DFT results

compound  symmetry  case  functional  remark  result
cubic WRu3  Pm-3m  lattice fixed to that of NbRu3  GGA-PBE  -  DOS near E_F (about ±0.2 eV) 0.948 states/eV per atom; Fermi velocity averaged over the Fermi surface 4.670 10⁵ m/s; G_VRH 157.0 GPa; E_Hill 397.1 GPa; elastic stiffness constant C11 417.3 GPa; elastic stiffness constant C12 212.9 GPa
Ag2InN2I  I-4m2  +0.5% biaxial strain in the (001) plane  vdW-DF-C09  -  DOS near E_F (about ±0.2 eV) 0.346 states/eV per atom; ΔE vs. the undeformed cell 0.679 meV per atom; average in-plane stress (σ_xx + σ_yy)/2 (tensile > 0) 1.113 GPa
FeBr2 (ferrous bromide)  -  freestanding sheet, under an in-plane biaxial strain of +2%  LDA  -  DOS near E_F (about ±0.2 eV) 0.983 states/eV per atom; spin polarisation near the Fermi level -100 %; max. atomic spin moment m_s 3.493 μB; ΔE vs. the undeformed cell 5.386 meV per atom; average in-plane stress (tensile positive) 1.079 N/m
FeCoPtRh  Pmmm  on the lattice of FeCoPtNi  WC  -  DOS near E_F (about ±0.2 eV) 1.126 states/eV per atom; Fermi velocity averaged over the Fermi surface 3.080 10⁵ m/s; spin polarisation near the Fermi level 19.36 %; max. atomic spin moment m_s 2.697 μB
trigonal WMoN2  P-3m1  under biaxial strain of +2% in the (11-20) plane  GGA-PBE  -  DOS near E_F (about ±0.2 eV) 0.468 states/eV per atom; Fermi velocity averaged over the Fermi surface 7.031 10⁵ m/s
AgB  P63/mmc  -  optB88-vdW  -  DOS near E_F (about ±0.2 eV) 0.226 states/eV per atom; Fermi velocity averaged over the Fermi surface 5.962 10⁵ m/s
cubic La2RuInO6  Fm-3m  -  LDA  -  DOS near E_F (about ±0.2 eV) 0.462 states/eV per atom; max. atomic spin moment m_s 0.449 μB
monoclinic TaTi3Si3Ge  Pm  -  r²SCAN  -  DOS near E_F (about ±0.2 eV) 0.444 states/eV per atom
antiperovskite Ti3AlC  -  -  LDA  -  DOS near E_F (about ±0.2 eV) 0.588 states/eV per atom
VS2  -  sheet  GGA-PBEsol  -  DOS near E_F (about ±0.2 eV) 0.774 states/eV per atom
tetragonal TiNiSi2  P4/mmm  +1.5% biaxial (010) strain at constant perpendicular cell length  GGA-PBEsol  -  DOS near E_F (about ±0.2 eV) 0.503 states/eV per atom; Fermi velocity averaged over the Fermi surface 4.137 10⁵ m/s
Ag2AuSn  P3m1  +1.5% biaxial strain in the (0001) plane  vdW-DF-cx  -  DOS near E_F (about ±0.2 eV) 0.312 states/eV per atom; Fermi velocity averaged over the Fermi surface 10.87 10⁵ m/s; ΔE vs. the undeformed cell 2.993 meV per atom; average in-plane stress (σ_xx + σ_yy)/2 (tensile > 0) 1.562 GPa
rhombohedral Pd5PbSn  R3m  -  GGA-PBE  -  DOS near E_F (about ±0.2 eV) 0.554 states/eV per atom
hexagonal SiGe  P63/mmc  -  GFN1-xTB (tight binding)  -  DOS near E_F (about ±0.2 eV) 0.495 states/eV per atom; Fermi velocity averaged over the Fermi surface 6.305 10⁵ m/s; relative energy E_rel (reference: R-3m structure) 371.7 meV per atom
MoW2  P-3m1  -  GGA-PBE  -  DOS near E_F (about ±0.2 eV) 0.490 states/eV per atom; Fermi velocity averaged over the Fermi surface 8.017 10⁵ m/s
hexagonal SnGe  P63/mmc  -  LDA  -  DOS near E_F (about ±0.2 eV) 0.513 states/eV per atom; Fermi velocity averaged over the Fermi surface 10.91 10⁵ m/s
Ti2GaAl  P4/mmm  +2.25% biaxial strain in the (001) plane  r²SCAN  -  DOS near E_F (about ±0.2 eV) 0.766 states/eV per atom; ΔE vs. the undeformed cell 8.576 meV per atom; average in-plane stress (σ_xx + σ_yy)/2 (tensile > 0) 3.956 GPa
1T-NbTe2  P-3m1  +3% biaxial strain in the (0001) plane, other dimensions held  SCAN  -  DOS near E_F (about ±0.2 eV) 0.648 states/eV per atom; Fermi velocity averaged over the Fermi surface 4.443 10⁵ m/s
RuRhAl2  Fm-3m  -  WC  -  DOS near E_F (about ±0.2 eV) 0.287 states/eV per atom; Fermi velocity averaged over the Fermi surface 8.078 10⁵ m/s
trigonal AuInTe2  P3m1  -  r²SCAN  -  DOS near E_F (about ±0.2 eV) 0.203 states/eV per atom
monoclinic AlGa3N2Sb2  Cm  -  GGA-PBE  -  DOS near E_F (about ±0.2 eV) 0.205 states/eV per atom
orthorhombic ScIrPd  Imma  -  rSCAN  -  DOS near E_F (about ±0.2 eV) 0.863 states/eV per atom
TiNbO4  Cmmm  -  r²SCAN  -  DOS near E_F (about ±0.2 eV) 0.579 states/eV per atom
monoclinic VPtS2Se2  C2/m  -  LDA  -  DOS near E_F (about ±0.2 eV) 0.464 states/eV per atom; spin polarisation near the Fermi level 59.68 %; max. atomic spin moment m_s 1.112 μB
tetragonal BaSrPCl  P4/mmm  -  r²SCAN  -  DOS near E_F (about ±0.2 eV) 0.058 states/eV per atom; G_VRH 24.43 GPa; E_Hill 60.74 GPa; elastic stiffness constant C11 70.82 GPa; elastic stiffness constant C12 32.31 GPa; elastic stiffness constant C13 9.63 GPa
rhombohedral Hf2Nb2VC5  R3m  at 1.5 GPa  SCAN  -  DOS near E_F (about ±0.2 eV) 0.318 states/eV per atom
BaYAgCuO5  P4mm  +1% biaxial strain in the (001) plane, other dimensions held  GGA-PBE  doubtful  DOS near E_F (about ±0.2 eV) 0.428 states/eV per atom
tetragonal KYTiTaO6  P4mm  -  LDA  -  DOS near E_F (about ±0.2 eV) 0.274 states/eV per atom
hexagonal TaNbCo6  P-6m2  uniaxial [11-20] strain of +0.75%  GGA-PBE  -  DOS near E_F (about ±0.2 eV) 0.997 states/eV per atom; ΔE vs. the undeformed cell 0.638 meV per atom; uniaxial stress (+ tensile, − compressive) 2.319 GPa
Cu  Fm-3m  -  GGA-PBEsol  -  DOS near E_F (about ±0.2 eV) 0.303 states/eV per atom; Fermi velocity averaged over the Fermi surface 10.78 10⁵ m/s
cubic ZrW2  Fd-3m  -  GGA-PBE  -  DOS near E_F (about ±0.2 eV) 0.467 states/eV per atom
orthorhombic TaWC2  Pmm2  under biaxial strain of +1% in the (001) plane  GGA-PBE  -  DOS near E_F (about ±0.2 eV) 0.636 states/eV per atom; Fermi velocity averaged over the Fermi surface 3.607 10⁵ m/s; ΔE vs. the undeformed cell 4.843 meV per atom; average in-plane stress (σ_xx + σ_yy)/2 (tensile > 0) 6.948 GPa